GeS2Zn [P3m1] was studied in rev-vdW-DF2, where its harmonic mean of the directional hole effective masses equals 0.735 m0, its Voigt–Reuss–Hill shear modulus equals 28.74 GPa, its polycrystalline Young's modulus (Hill) equals 73.73 GPa, its elastic modulus C11 equals 111.1 GPa and its elastic modulus C12 equals 39.16 GPa.